First-principles data

At the PET-MAD-S 1.6+D3(BJ) (machine-learned potential) level, N3 Rb1 (P4/mmm, #123) (at 12 GPa) shows an average volume per atom of 14 A^3/atom.

According to DFT-PBEsol, ordered CdS0.5Te0.5 (P3m1, #156) has an average volume per atom of 29 A^3/atom.